DFT results

| Compound | Symmetry | System | Method | Lowest zone-center optical phonon frequency (negative if imaginary) [cm⁻¹] |
|---|---|---|---|---|
| 6H-CdI2 | P-3m1 | under biaxial strain of -3% in the (0001) plane | PET-OMAD-S+D3(BJ) (machine-learned potential) | 17.93 |